Computed values

| formula | symmetry | case | theory | remark | result |
|---|---|---|---|---|---|
| gas-phase reaction Zn(NMe2)2 → Zn(NMe2) + NMe2 | - | - | a collision-limit estimate on ωB97M(2)//PBE0-D3(BJ) | not checked against measurements | log10 of an upper bound on the high-pressure rate constant in s⁻¹ at 200 °C -13.0; log10 of an upper bound on the high-pressure rate constant in s⁻¹ at 300 °C -7.2; log10 of an upper bound on the high-pressure rate constant in s⁻¹ at 400 °C -3.1 |
| amorphous In-Ga-Zn oxide (In:Ga:Zn = 1:3:6) | - | Zn atom (neighbours O at 1.93, 2.04 and 2.08 Å; H at 1.82 Å; nearest metal Zn at 2.84 Å; 1.69 Å from the defect) at an O vacancy holding one H (charge 0; as H on metal; the missing O was bonded to 1 In, 1 Ga and 2 Zn; nearest metals Zn at 1.7 Å, Zn at 1.9 Å, Ga at 2.2 Å, In at 2.3 Å and Zn at 2.8 Å) | LAK on r2SCAN geometries | a learned potential made the glass; it may ionize in a larger cell; this form is never the stable one in HSE06 | atomic s spin population ρs in the PAW sphere 0.032 electrons; p-electron spin moment of the atom within its PAW sphere 0.030 electrons; d-orbital spin population in the atom's PAW sphere 0.014 electrons |
| NiAl | Pm-3m | step along [1-11] on the (110) surface, unreconstructed, one layer high | RPBE on rescaled PBEsol geometries | not checked against measurements; fitted to a few narrow terraces | step-step interaction coefficient A (energy per unit length A/w², terrace width w) 330 meV Å |
| adsorbate-free Ru(0001) | - | intact adsorbed NH, adsorbed at an areal density of 0.99/nm² | r2SCAN on r2SCAN+rVV10 geometries | - | adsorbate-modified work function 4.76 eV |
| α-Al2O3 | R-3c | C on O's site next to Ge on Al's site, charge -1 | DFT-r2SCAN | - | QTAIM charge of a single Al atom 2.2 Å away from the defect centre 2.49 e; 2-atom average of the O net atomic charge (Bader) at 2.3 Å from the defect center -1.60 e; 2-atom average of the O net atomic charge (Bader) at 2.4 Å from the defect center -1.59 e; QTAIM charge of a single Al atom 2.4 Å away from the defect centre 2.47 e; QTAIM charge of a single Al atom 2.6 Å away from the defect centre 2.49 e; QTAIM charge of a single O atom 2.8 Å away from the defect centre -1.69 e |
| Si(100)-(2×1), with one F on each dimer atom | - | one impact of a neutral 5 eV Cl atom, incident along the normal, on a line that passes 1.31 Å from Si 2.5 Å below the top and 0.63 Å from Si 3.9 Å below the top, slab at 0 K | RPBE on r2SCAN geometries | not checked against measurements; one trajectory, not a mean | lasting energy change (of the relaxed slab holding the Cl and whatever left it, at rest, over the untouched slab and the free projectile) -1.59 eV |
| gas-phase reaction HfCpCl3 + Si(OCH3)(OSiH3)3 → Hf(OSi(OSiH3)3)CpCl2 + CH3Cl | - | second reactant: a molecular model of a methoxy group; surface modeled: silica | ωB97M-V//ωB97X-D3(BJ) | - | Eckart tunnelling factor κ at 100 °C for the highest TS 1.3; Eckart tunnelling factor κ at 200 °C for the highest TS 1.2; Eckart tunnelling factor κ at 300 °C for the highest TS 1.1; Eckart tunnelling factor κ at 400 °C for the highest TS 1.1 |
| Al(CH3)2Cl(ads) → Al(CH3)Cl(ads) + CH3(ads) on Mo(321) | - | - | r2SCAN+rVV10//rev-vdW-DF2 | this method puts whole depositions too far uphill | ΔE_rxn (species adsorbed separately) -0.63 eV |
| zinc-blende CdS | F-43m | interstitial oxygen | r2SCAN with HSE06 band edges | a lower state may be missing | trap level Et − Ev (+1/0) 0.71 eV; trap depth Ec − Et (+1/0) 1.40 eV |
| monoclinic HfO2 | P21/c | tantalum on the hafnium site, charge +1, atom: O with 1 Ta at 1.94 Å and 2 Hf at 2.12 to 2.20 Å, 1.9 Å from the defect | DFT-r2SCAN | - | ground-state partial charge on oxygen from Bader analysis -1.25 e; change in O Bader charge relative to the perfect crystal 0.04 e |
| free-standing (110) slab of tetragonal (P42/nmc) Hf0.5Zr0.5O2 with 6 cation layers | - | indices defined for lattice constants 3.6, 3.6, 5.2 Å, hafnium and zirconium occupying alternate planes, double-sided adsorption with 1 HF per side in a 26 Å² cell | r2SCAN+rVV10 | not checked against measurements; it may have no barrier to the lower form; only metastable | mean bond distance from surface F to its 2 nearest-neighbor cations 2.12 angstrom; average Bader charge of surface F_2c -0.75 e; mean bond distance from surface O to its 2 nearest-neighbor cations 2.00 angstrom; average Bader charge of surface O_2c -1.22 e; mean bond distance from surface O to its 3 nearest-neighbor cations 2.16 angstrom; average Bader charge of surface O_3c -1.36 e |
| reaction Si2H6* + Br* → SiH3SiH2* + HBr* on Si-terminated C54-TiSi2(111) precovered with 8.8 Br per nm² | - | A = 1.36 nm² | harmonic transition-state theory on RPBE//rev-vdW-DF2 | the surface itself rearranges; an adsorbed state may be short-lived; the layer rearranges into a higher form than its reference, and a lower one may exist; the layer has a lower arrangement that the search missed; the barrier may be too high, as the path starts above the reactants' lowest state; the layer rearranges into a lower form than its reference; the search may have missed a lower arrangement of the layer; may include a further rebuilding of the surface; the layer is metastable | log10 of the backward rate constant in site⁻¹ s⁻¹ at 300 °C and unit coverages 3.4 |
| reaction Ru(acac)2(CO)2(g) + SiH4(g) → RuSi(s) + 2 CH3CHO(g) + 2 C2H4(g) + 4 CO(g) + H2(g) | - | acac: acetylacetonate | rev-vdW-DF2 | this method missed its lab check, putting depositions too far uphill | ΔEel for the reaction 5.01 eV; ΔG at 200 °C with each gas at 1 bar -0.69 eV; ΔG at 300 °C with each gas at 1 bar -1.78 eV; ΔG at 400 °C with each gas at 1 bar -2.86 eV |
| α-GeTe | - | interstitial chlorine, chemical potentials referenced to the elemental phases | DFT-HSE06 | a lower state may be missing; the guest may have taken a host atom's site; not checked against measurements | formation energy (EF = Eg/2) 0.63 eV; energetically most favorable charge state, Fermi level halfway between VBM and CBM -1 e; formation energy in the -1 charge state with the Fermi level at the valence band maximum 1.00 eV |
| MoSi2(10-11) surface reaction CHCHCH* → CHCCH* + H* (hexagonal crystal structure, Si-terminated slab) | - | - | r2SCAN+rVV10//rev-vdW-DF2 | not checked against measurements | ΔE_rxn (species adsorbed separately) 0.12 eV |
| β-Si3N4 | P63/m | interstitial Si, charge -1, spin 1/2, about Cs symmetry, nucleus: N with 4 Si at 1.80 to 2.08 Å, 2.08 Å from the atom with the most spin | DD-PBE0 on HSE06 geometries | - | isotropic part of the nitrogen-14 hyperfine tensor -1.04 MHz; dipolar hyperfine coupling T of ¹⁴N (A∥ = A_iso + 2T) 0.79 MHz; e²Qq/h (¹⁴N) -1.13 MHz; ∫(ρ↑ − ρ↓) dV over the atom's Voronoi cell 0.022 electrons |
| non-crystalline Ta2O5 with 4.7 surface OH groups per square nanometer | - | reaction O-H* + HfCl4 → O-HfCl3* + HCl at a full inhibitor layer of aniline (bound by aniline + OH* → C6H6N* + H2O; 3.9 per nm²), less one molecule per cell,, supercell area of 1.27 nm² | r2SCAN+rVV10 | one patch of a glass that a learned potential made; the slab has a lower form | length of the reacting H–Cl bond in the transition-state structure 1.43 angstrom; length of the reacting Hf–O bond in the transition-state structure 2.04 angstrom; length of the reacting O–H bond in the transition-state structure 1.35 angstrom; length of the reacting Hf–Cl bond in the transition-state structure 3.12 angstrom |
| amorphous In-Ga-O with In:Ga = 3:1 | - | O atom (neighbours Ga at 1.88 Å (which has 4 O), In at 2.06 Å (6 O), In at 2.10 Å (5 O)), quenched, defect-free, sample ID 4, 1 eV broadening applied, energy calibrant: measured ZnO peak | r2SCAN with a full core hole | such values missed their lab check; a learned potential made the glass | E_onset (O K-edge, σ = 0.25 Mb) 531.96 eV; intensity-weighted mean energy of the O K-edge absorption (528–548 eV) 538.54 eV; O K-edge NEXAFS peak position (1st of 2) 533.8 eV; O K-edge absorption peak energy (2nd of 2 peaks) 537.2 eV |
| α-quartz SiO2(0001) surface with 9.7 geminal OH groups per nm² | - | etch step (*O)2SiF2 + HCl(g) + H2O(g) → (*O)SiClF2 + *OH + H2O(g) (HCl breaking the Si-O back bond, with H2O as the proton's relay), in-plane cell area of 1.44 nm² | r2SCAN+rVV10 | this method missed its lab check on barriers; a better way to the gas may need less; a higher saddle may lie on the way; a lower adsorbed state, with the proton already passed, may exist; the saddle covers only a later part of the step | overall reaction barrier, taken as the greatest climb from any state to a later one on the energy profile including desorption 1.74 eV |
| bixbyite In2O3 | Ia-3 | vanadium (V, which isn't a vacancy) on In's site, on the In site with 6 O neighbours at a mean 2.19 Å, net spin 0 μB at charge +2 and 1 μB at charge +1 | HISS + one-dimensional multiphonon theory with HSE06 coupling | the host also self-traps holes; the repulsion is overstated; such values missed their lab check badly, and real capture can be far faster | hole-capture cross section of the +1 charge state at 300 K, direct multiphonon process 6.3e-22 cm² |
| cubic Y2O3 | - | tin on the yttrium site, charge -1, on the Y site with 6 O at 2.28 Å, atom: Y with 6 O at 2.17 to 2.39 Å, 3.6 Å from the defect | HSE06 ΔSCF on r2SCAN geometries | such values missed their lab check, which had only other elements | Y 3d core-level shift relative to the same site in the perfect crystal -0.48 eV; Y 3d BE shift referenced to the mean over Y sites in the pristine host -0.51 eV |
| the midpoint of the slip by 1/2[1-11] on (110) in a random bcc W0.75Mo0.25 alloy | - | without segregation | DFT-r2SCAN | not checked against measurements | GSFE 1857 mJ/m² |
| gas-phase ion-pair formation e⁻ + Al(iPr) → Al⁺ + iPr⁻ + e⁻ | - | - | r2SCAN-D4//ωB97X-D3(BJ) | not checked against measurements | 0 K thermochemical threshold energy 8.84 eV |
| amorphous In-Zn-O with In:Zn = 1:1 | - | In atom (bonded to 6 O; 3.91 Å from the defect) at an O vacancy holding two H (charge 0; as two H on metals; the missing O was bonded to 4 In; nearest metals In at 2.1 Å, In at 2.2 Å, In at 2.2 Å, In at 2.3 Å and Zn at 3.5 Å) | LAK on r2SCAN geometries | such values missed their lab check, which had only other elements; a learned potential made the glass | ¹¹⁵In NQCC (C_Q) 198 MHz |
| gaseous Ir(OH)2 | - | name: dihydroxoiridium | PBE0-D3(BJ)//ωB97X-D3(BJ) | not checked against measurements | E(neutral) − E(anion) at the anion's equilibrium geometry 2.05 eV |
| intermediate of the gas-phase abstraction RhCl3 + CH3 → RhCl2 + CH3Cl | - | doublet, with both the old and the new bonds | ωB97M-V//ωB97X-D3(BJ) | not checked against measurements; a ground state's spin is unsure | ΔH(298 K) relative to separated reactants -209.0 kJ/mol |
| W adatom on free-standing O-doped 1H-MoS2 monolayer (one upper-face S replaced by O) | - | relaxed adsorption configuration, approached from below | r2SCAN+rVV10 | the atom pulls one of the sheet's from its place | QB(W) 1.06 e; atomic moment of tungsten by Hirshfeld analysis 0.00 μB; total spin moment of the cell 0 μB; nearest-neighbour W–S distance 2.14 angstrom; nearest-neighbour W–Mo distance 2.60 angstrom |
| SiGe oxide etching by acid hydrolysis with H3O⁺(aq) (cluster SiF3-OGe(OH)3, Si-O bond broken) | - | 3 additional explicit water molecules, 1 M etchant, associative mechanism | ωB97M-V/SMD//B3LYP-D4 | this method missed its lab check; probably too high, as the hydronium must stay beside the bond | electronic energy of adduct INT3 minus the sum of the electronic energies of the isolated reactants -29.6 kJ/mol; electronic energy of the fourth transition state (Si–O bond breaking) with respect to the isolated reactants -24.0 kJ/mol; relative electronic energy of the product complex (separated reactants set to zero) -29.5 kJ/mol |
| a-InGaZnO4 | - | O atom (bonded to 1 Ga and 2 Zn; to 2 Ga and 2 Zn without the defect; 2.27 Å from the defect) at an O vacancy holding one H (charge +1; as H on metal; the missing O was bonded to 1 In, 1 Ga and 2 Zn; nearest metals Zn at 2.1 Å, Ga at 2.1 Å, In at 2.1 Å, Zn at 2.3 Å and Zn at 3.3 Å) | HSE06 on r2SCAN geometries | such values missed their lab check; a learned potential made the glass; the sign means little, as η is near 1 | C_Q (e²qQ/h) of ¹⁷O 4.28 MHz |
| the gas-phase reaction WOCl2 → WOCl + Cl | - | - | optB88-vdW//PBE0-D3(BJ) | a ground state's spin is unsure | ΔrH(298 K) 454.2 kJ/mol |
| Mo2N | I41/amd | randomly placed Mo vacancies, 3.1 per 100 lattice sites, or 5% of the Mo sites | r2SCAN on PBEsol geometries | the perfect host distorts too; even the perfect host changes shape in PBEsol, so it may not keep this structure | approximate Mo share of the projected DOS at the Fermi level 94 %; approximate N share of the projected DOS at the Fermi level 6 % |
| single Ru atom on free-standing ML 1T-SnS2 with a top-bottom S vacancy pair at the shortest possible separation | - | adsorption minimum, periodically repeated 46-atom sheet | HSE06+rVV10 on r2SCAN+rVV10 geometries | - | E_HOMO − E_vac (atom side) -6.35 eV; LUMO level, with the atom-side vacuum level as zero -5.18 eV |